Simulation summary

crystal  case  functional  remark  result
InP (F-43m) with Mg on 1.56% of the In sites (3.1×10²⁰ cm⁻³)  periodic array of neutral dopants, at the undoped r2SCAN+rVV10 lattice, site symmetry -43m  r²SCAN  not checked against measurements  mean NN distance dNN of Mg 2.513 Å; Mg off-centering distance 0.00 Å; mean undoped-host bond length at the substitution site 2.549 Å
ZnO (hexagonal, P63mc) with 2.78% Mg occupancy on the Zn site (1.2×10²¹ cm⁻³)  periodic array of neutral dopants, at the undoped r2SCAN lattice, site symmetry 3m  r²SCAN  not checked against measurements  mean NN distance dNN of Mg 1.957 Å; d_min(Mg–NN) 1.955 Å; length of the longest bond between magnesium and its nearest neighbours 1.963 Å; Mg off-centering distance 0.01 Å; mean undoped-host bond length at the substitution site 1.973 Å